Calculated properties

Formula	Symmetry	Method	Calculated band-gap energy [eV]
SrMgCuF8	Cm	AM05+U	0.22
orthorhombic Be1 Ge1 P2	Fdd2	evGW@r²SCAN	1.75